| formula | functional | remark | Em(Mn_Ru–V_Ru) along [1-100] [eV] | Em(Mn_Ru–V_Ru) along [11-2-3] [eV] | migration energy of the Mn interstitial or interstitialcy along [1-100] [eV] | migration energy of the Mn interstitial or interstitialcy along [11-2-3] [eV] |
|---|---|---|---|---|---|---|
| Mn diffusion along the (11-22)[1-100] symmetric tilt grain boundary in hcp Ru | RPBE | the same calculation in r2SCAN missed its lab check | 1.73 | 1.10 | 2.32 | 2.14 |